DFT results

rhombohedral BiBrCaSr [R3m, #160]
functional: r2SCAN
formation energy: -1.58 eV atom⁻¹

trigonal AsGa6N2P3 [P3m1, #156]
functional: r2SCAN
volume: 17.5 A^3/atom

tetragonal ordered In0.5Al0.5P [I-42d, #122]
functional: r2SCAN-L
volume: 22.8 A^3/atom

monoclinic S3SeTe2Zr3 [Cm, #8], -3% biaxial strain in the (001) plane
functional: r2SCAN
calculated energy gap: 0.32 eV